Simulation summary

compound  space group  case  method  result
CsSbCl6  R-3  -2.4% biaxial strain in the (0001) plane  WC  volume 29 Å³/atom
monoclinic C3InNSn3  Pm, no. 6  -  r²SCAN  hole mass (harmonic mean over directions) 0.225 m_e